Task: estimate the DFT (LDA) result for ordered Hf0.6Ti0.4Se1.8Te0.2 in P3m1 (remark: doubtful: the average over energy may be far from the value at the Fermi level itself, and can even change the other way).
Answer: N(E) within ~0.4 eV of EF 0.278 states/eV per atom

Task: estimate the DFT-r2SCAN result for MgAu5P in P4/mmm.
Answer: mean atomic volume 17.8 Å3/atom

Task: estimate the DFT-r2SCAN result for MnFe2In3 in P4/mmm (remark: not the ground state; doubtful: it relaxed to a cell whose proportions differ from the given one's by over 8%).
Answer: net spin moment 1.50 μB/atom

Task: estimate the DFT-r2SCAN result for BaBiCuS2Se in Cmcm.
Answer: mass density 6.002 g/cm^3, avg. NN distance rNN 2.613 Å, unit cell dimension a 4.136 Å, cell length b 13.73 Å, cell length c 10.77 Å and mean distance between the bismuth site and the 6 closest atoms 2.859 Å